HSE06 run on SnSi3 (Cm) finished: theoretical width of the largest electronic gap close to EF = 0.693 eV, theoretical HOMO-LUMO gap = 0.693 eV
r2SCAN run on CaRhF6 (R-3, #148), La atom occupying a Ca lattice site (La_Ca), 1/4 substitution finished: theoretical width of the largest electronic gap close to EF = 2.015 eV, theoretical HOMO-LUMO gap = 0.000 eV
PBEsol+D3(BJ) run on Al2PN (Cm, #8), O atom occupying a P lattice site (O_P) (site 1 of 2), 1/9 substitution (remark: doubtful: the moment doesn't fit the electron count, so bands are partly filled on this k-mesh) finished: theoretical width of the largest electronic gap close to EF = 0.969 eV, theoretical HOMO-LUMO gap = 0.000 eV
HSE06 run on GaNbO4 (I-4, #82), Ge atom occupying a Ga lattice site (Ge_Ga), 1/4 substitution finished: theoretical width of the largest electronic gap close to EF = 4.559 eV, theoretical HOMO-LUMO gap = 1.242 eV, net spin magnetic moment per cell = 1 Bohr magnetons, maximum atom-resolved spin moment = 0.286 Bohr magnetons
HSE06 run on MgZn6Se7 (R3m, #160), neutral Zn vacancy defect (Vac_Zn) (site 3 of 6), periodic cell with 42 atoms finished: theoretical width of the largest electronic gap close to EF = 2.043 eV, theoretical HOMO-LUMO gap = 0.000 eV
r2SCAN+rVV10 run on La2NiZnO6 (C2/m), neutral Ni vacancy, 40-atom cell (remark: doubtful: the moment doesn't fit the electron count, so bands are partly filled on this k-mesh) finished: theoretical width of the largest electronic gap close to EF = 0.580 eV, theoretical HOMO-LUMO gap = 0.000 eV
TASK run on K2SiAs2 (Ibam, #72), Sn atom occupying a Si lattice site (Sn_Si), 1/10 substitution finished: theoretical width of the largest electronic gap close to EF = 1.923 eV, theoretical HOMO-LUMO gap = 1.923 eV
PBEsol run on BaNi2As2O8 (R-3, #148) finished: theoretical width of the largest electronic gap close to EF = 1.071 eV, theoretical HOMO-LUMO gap = 1.071 eV
r2SCAN run on HfTiGe2O8 (Pmmm, #47), S atom occupying an O lattice site (S_O) (next to 1 Ge and 2 Ti), 3.12% S-doped finished: theoretical width of the largest electronic gap close to EF = 1.186 eV, theoretical HOMO-LUMO gap = 1.186 eV
LDA run on Ca4IrO6 (R-3c, #167), Cr atom occupying an Ir lattice site (Cr_Ir), 1/4 substitution (remark: doubtful: the moment doesn't fit the electron count, so bands are partly filled on this k-mesh) finished: theoretical width of the largest electronic gap close to EF = 1.450 eV, theoretical HOMO-LUMO gap = 0.000 eV
HSE06 run on quartz (SiO2) (P3221, #154), Be atom occupying a Si lattice site (Be_Si), 1/9 substitution finished: theoretical width of the largest electronic gap close to EF = 4.768 eV, theoretical HOMO-LUMO gap = 2.246 eV, net spin magnetic moment per cell = 2 Bohr magnetons, maximum atom-resolved spin moment = 0.428 Bohr magnetons [measured: undoped SiO2 (quartz, P3121): band gap = 9.0 eV (approximate)]
r2SCAN+D3(BJ)-ATM run on MgHgTe2 (C2/c, #15) finished: theoretical width of the largest electronic gap close to EF = 1.668 eV, theoretical HOMO-LUMO gap = 1.668 eV
HSE06 run on Cs2AgNbSe4 (Fddd), Sn substituting for Nb, 1 in 4 finished: theoretical width of the largest electronic gap close to EF = 2.396 eV, theoretical HOMO-LUMO gap = 0.000 eV, net spin magnetic moment per cell = 1 Bohr magnetons, maximum atom-resolved spin moment = 0.103 Bohr magnetons
r2SCAN+rVV10 run on Na5CuO2S (P4/mmm), Ag substituting for Cu, 1 in 4 finished: theoretical width of the largest electronic gap close to EF = 1.970 eV, theoretical HOMO-LUMO gap = 1.970 eV
HSE06 run on In2GaAlP4 (Pc), neutral P vacancy (next to 1 Al, 2 Ga and 1 In), 32-atom cell finished: theoretical width of the largest electronic gap close to EF = 0.569 eV, theoretical HOMO-LUMO gap = 0.240 eV, net spin magnetic moment per cell = 1 Bohr magnetons, maximum atom-resolved spin moment = 0.140 Bohr magnetons [measured: undoped Al0.25Ga0.25In0.5P (alloy, F-43m): band gap = 2.25 eV (disordered alloy, at direct-indirect crossover composition)]
AM05 run on triclinic CuWO4, Sc atom occupying a W lattice site (Sc_W), 1/4 substitution (remark: not the ground state; doubtful: the moment doesn't fit the electron count, so bands are partly filled on this k-mesh) finished: theoretical width of the largest electronic gap close to EF = 1.875 eV, theoretical HOMO-LUMO gap = 0.000 eV [measured: undoped CuWO4 (P-1): band gap = 2.25 eV]